Computed values

Compound  Symmetry  System  Method  Result  lab value
cubic Y$_{4}$GeSe$_{8}$  F$\bar{4}$3m  -  r²SCAN+rVV10  atomic volume 28.5 A^3/atom  -
ZnBe3Se4  I-42m  -  r²SCAN+rVV10  formation energy -0.90 eV per atom  -
orthorhombic AlSc$_{22}$GdTe$_{12}$S$_{24}$  Pmm2  -  r²SCAN+rVV10  shear modulus 33 GPa; E 83 GPa  -
triclinic AcLa$_{3}$Si$_{4}$O$_{13}$  P$\bar{1}$  -  r2SCAN  formation energy -3.38 eV per atom  -
monoclinic W$_{3}$Te$_{4}$Se$_{2}$  C2/c  -  HSE06  computed smallest direct gap 1.56 eV; computed E$_{gap}$ with SO coupling 1.15 eV  -
tetragonal CdNa$_{2}$GeS$_{4}$  I$\bar{4}$  -  HSE06  computed E$_{gap}$ 3.41 eV  -
hexagonal GaPt(21$\bar{3}$0) surface  P6$_{3}$/mmc  -  r2SCAN  E$_{vac}$ − E$_{F}$ 4.51 eV  -
monoclinic Ba$_{2}$TlSbO$_{6}$  C2/m  -  r2SCAN  formation energy -2.11 eV per atom  -
Mn3Pd6Pb  P4/mmm  -  r2SCAN  shear modulus 54 GPa; E 144 GPa  -
kilchoanite (Ca$_{3}$Si$_{2}$O$_{7}$)  -  -  r2SCAN  net magnetization 0.00 Bohr magnetons per atom  -
cubic Hg$_{3}$S$_{2}$F$_{2}$  I2$_{1}$3  -  r2SCAN  mass per unit volume 8.53 g/cm3; energy above the lowest-energy combination of other phases -53 meV atom⁻¹; cohesive energy of the solid 2.17 eV per atom  density = 8.68 g/cm³ (powder, X-ray density)
tetragonal VInMg$_{2}$N$_{4}$(102) surface  I$\bar{4}$2m  -  r²SCAN+rVV10  surface energy per unit area 2.10 J/m²  -
Cu3AuTiS4  P-43m  -  HSE06  formation energy -0.64 eV per atom  -
BaV2O5(SeO3)  Pnma  -  DD-RSH-CAM with spin-orbit coupling  computed bandgap difference (lowest direct − fundamental, DD-RSH-CAM) 0.07 eV  -
monoclinic Pd$_{3}$Ni$_{2}$Te$_{5}$Se$_{5}$  Cm  -  r²SCAN+rVV10  atomic volume 21.5 A^3/atom  -
La2MgMnO6  P21/c  (112) surface  r²SCAN+U  surface energy per unit area 1.38 J/m²  -
cubic AlNiCu$_{2}$(211) surface  F$\bar{4}$3m  treated as non-magnetic  r2SCAN  surface energy per unit area 1.96 J/m²  -
cubic GaZnCuCo  F$\bar{4}$3m  -  r2SCAN  largest atom-resolved magnetic moment 1.52 Bohr magnetons; saturation magnetization 0.00 T; magnitude of the spin polarisation P at the Fermi energy 0.00 %; energy advantage of parallel spin alignment over the best alternative arrangement -16 meV per magnetic atom  -
tetragonal SrCaO$_{3}$  P4/nmm  -  HSE06  computed smallest direct gap 4.51 eV; computed E$_{gap}$ with SO coupling 4.49 eV  -
triclinic BeLa$_{7}$Ca$_{16}$Sb$_{8}$O$_{48}$  P1  -  r²SCANh  formation energy -2.79 eV per atom  -
orthorhombic VGaSiO$_{5}$  Pnma  -  r2SCAN  net magnetization 0.00 Bohr magnetons per atom  -
tetragonal Al$_{2}$AuTi  P4/mmm  -  RPA on RPBE's orbitals, for r²SCAN's lowest face  RPA surface energy 1.75 J/m²  -
CuMg(OH)4  P21/c  -  r²SCAN+U+rVV10  shear modulus 33 GPa; E 85 GPa  -
monoclinic Ti$_{3}$Ba$_{6}$Te$_{2}$O$_{18}$(112) surface  Cm  -  r2SCAN  surface energy per unit area 0.90 J/m²  -